Calculated properties

two-layer NbSe$_{2}$
functional: r2SCAN+rVV10
normal stiffness: 72.0 GPa/nm
shear stiffness K$_{s}$: 22.8 GPa/nm
interlayer gap between outermost atomic planes: 3.03 Å